{"formula": "adsorbed CH3C(CH3)NC on Ni/Si-terminated NiSi(111)", "xc": "rev-vdW-DF2", "closest C(ads)–Si(surf) contact [Å]": 1.87, "closest C(ads)–Ni(surf) contact [Å]": 2.10, "closest N(ads)–Si(surf) contact [Å]": 1.89, "largest C-N bond length inside the adsorbate [Å]": 1.45, "intra-adsorbate C–C bond length [Å]": 1.49}
{"formula": "CH2CH on the Si/Ti-terminated C54 TiSi2(131) surface (a < b < c setting)", "xc": "rev-vdW-DF2", "closest C(ads)–Si(surf) contact [Å]": 1.87, "closest C(ads)–Ti(surf) contact [Å]": 2.21, "closest H(ads)–Ti(surf) contact [Å]": 2.00, "largest C-H bond length inside the adsorbate [Å]": 1.13, "intra-adsorbate C–C bond length [Å]": 1.43}
{"formula": "CH3NCCH2 adsorbate on NiSi2(111), Si-terminated", "xc": "rev-vdW-DF2", "closest C(ads)–Si(surf) contact [Å]": 1.96, "closest C(ads)–Ni(surf) contact [Å]": 2.04, "closest N(ads)–Si(surf) contact [Å]": 1.77, "adsorbate C–H bond length [Å]": 1.10, "intra-adsorbate C–C bond length [Å]": 1.51, "largest C-N bond length inside the adsorbate [Å]": 1.45}
{"formula": "CH2CHCCH adsorbed on Mo/Si-terminated tetragonal MoSi2(110)", "xc": "rev-vdW-DF2", "closest C(ads)–Si(surf) contact [Å]": 1.85, "closest C(ads)–Mo(surf) contact [Å]": 2.23, "largest C-H bond length inside the adsorbate [Å]": 1.10, "maximum C–C bond distance in the adsorbate [Å]": 1.44}
{"formula": "Si-terminated PtSi(011) with adsorbed cyclo[C(CH2)CHCHCHCH] (axes b < a < c)", "xc": "rev-vdW-DF2", "closest C(ads)–Si(surf) contact [Å]": 1.93, "maximum C–C bond distance in the adsorbate [Å]": 1.48}